hexagonal SrNiO3 (P63/mmc) by r²SCAN -> mean atomic volume 11.9 Å3/atom